Sr3CaAl8 (space group P3m1, no. 156), Na-on-Sr substitution (NaSr) (next to 12 Al and 4 Sr), sublattice concentration 1/9 by r²SCAN+rVV10 (remark: doubtful: it includes the strain energy of another functional's geometry) => substitution energy 0.8 eV
CdSnGePAs (space group P1, no. 1) by r2SCAN meta-GGA => lattice constant a 3.903 Å, lattice constant b 5.085 Å, lattice constant c 6.591 Å
magnesium tetraboride (space group Pnma, no. 62), Ta-on-Mg substitution (TaMg), sublattice concentration 1/8 by PBEsol+SOC (remark: doubtful: the moment doesn't fit the electron count, so bands are partly filled on this k-mesh) => net spin moment of the cell 0.692 μB, largest spin moment on one atom 0.294 μB, largest orbital moment on one atom, in size 0.117 μB
Sc4InC2S(11-20) surface (space group P-6m2, no. 187), 5.0 Å slab by vdW-DF3-opt1 (remark: doubtful: it includes the strain energy of another functional's geometry) => surface energy 1.8 J/m²